r²SCANh gives B$_{8}$Nb$_{7}$O$_{32}$Re (I$\bar{4}$2m) a volume of 8.8 Å³/atom.
r²SCAN+rVV10 gives a (0001) slab of S$_{2}$TlY (R$\bar{3}$m) a surface energy of 0.32 J/m2.
r²SCAN+rVV10 gives BaSr2Ge4Se (I4/mcm) a shear modulus of 27 GPa and a Young's modulus of 66 GPa.
r²SCAN predicts that the (103) surface of Nb2B (I4/mcm) has a work function of 3.98 eV.
r²SCANh predicts that PbMg15Sb8N24 (P1) has a calculated band gap with spin-orbit coupling of 1.39 eV, a density of 4.74 g/cm³ and an energy above competing phases of 67 meV/atom.
r²SCAN predicts that the (122) surface of Pt9Al (P-1) has a surface energy of 1.63 J/m2.
r²SCAN gives B7AsO12 (P21/c) a shear modulus of 14 GPa and a Young's modulus of 33 GPa.
r²SCAN predicts that In$_{7}$Pd$_{22}$V$_{3}$ (Fmmm) has an energy of formation of -0.45 eV/atom.
r²SCAN gives Cu$_{3}$S$_{2}$ (Ia$\bar{3}$) an energy of formation of -0.25 eV/atom.
GGA-PBEsol gives Ca$_{5}$Te$_{3}$ (I4/mmm) (compare: mixture) a volume in PBEsol of 35.28 Å³ per atom, a formation energy in PBEsol of -1.155 eV per atom and a largest moment on an atom in PBEsol of 0.00 μB.
r²SCAN predicts that AuTi15O32 (P-1) has an energy of formation of -3.08 eV/atom.
r²SCAN gives Rb4Nb4SbO6(B2O5)3(BO3) (P1) a volume of 14.3 Å³/atom.
r²SCAN gives AlLiSi$_{2}$Y$_{4}$ (I4/mcm) a bulk modulus of 63 GPa.
r²SCAN predicts that the (11-21) surface of Mg3Pt5Be (P-62m) has a surface energy of 1.58 J/m2.
r²SCAN gives AcMgSi (P4/nmm) a largest atomic moment of 0.23 μB, a magnetisation of 0.11 T and a size of the spin polarisation at Fermi level of 8 %.
r²SCAN predicts that N$_{2}$O$_{2}$Ti$_{3}$ (R$\bar{3}$m) has a bulk modulus of 87 GPa.
r²SCAN predicts that Pt$_{4}$Th$_{3}$ (R$\bar{3}$) has an energy of formation of -1.31 eV/atom.
r²SCAN gives GaGe$_{3}$Sb$_{3}$TeTi$_{4}$ (P$\bar{4}$m2) a density of 7.06 g/cm³, an energy above competing phases of 59 meV/atom, a cohesive energy of 4.06 eV/atom and a states at Fermi level of 0.48 per eV per atom.
r²SCAN predicts that Sr5LaAlHf3Ge2O18 (P21/m) has an energy of formation of -3.25 eV/atom.
the study of a defect in HSE06 (with r²SCAN+rVV10's lattice and size correction) predicts that a S vacancy in SSiTe (P$\bar{1}$) has a defect's acceptor level by HSE06, above the valence-band top of 2.43 eV and a distance of the anion vacancy's deepest level from a band edge, by HSE06 of 0.11 eV.
r²SCAN gives N$_{3}$Sr$_{2}$Ta (C2/c) a net moment of 0.00 μB/atom.
HSEsol gives AgAuNa$_{2}$O$_{2}$ (Fmmm) a net moment of 0.00 μB/atom.
r²SCAN predicts that a (01$\bar{1}$5) slab of AlGeNdO$_{6}$Sr (R3) has a surface energy of 1.34 J/m2.
r²SCAN predicts that B$_{6}$CdO$_{10}$ (P2$_{1}$3) has a shear modulus of 36 GPa and a Young's modulus of 95 GPa.
r²SCAN+rVV10 predicts that a (0001) slab of ordered B$_{2}$Se$_{1.5}$S$_{1.5}$ (P$\bar{6}$2c) has a surface energy of 0.10 J/m2.
r²SCAN predicts that Cs2Cd2O3 (P21/m) has an electronic permittivity by r2SCAN of 4.00.
r²SCAN predicts that Y8Bi7Te9 (P-4m2) has a calculated band gap of 0.00 eV.
r²SCAN gives CoRuTe4 (P21/c) a bulk modulus of 84 GPa.
r²SCAN predicts that Zr3ON (R-3) has a net moment of 0.00 μB/atom.
r²SCAN+rVV10 predicts that GaGeSe$_{4}$ (I$\bar{4}$2m) has an energy of formation of -0.36 eV/atom.
optB86b-vdW predicts that ClGaS (P$\bar{3}$m1) has a net moment of 0.00 μB/atom.
r²SCAN predicts that a (111) slab of Ir$_{3}$Sn$_{7}$ (Im$\bar{3}$m) has a work function of 4.28 eV.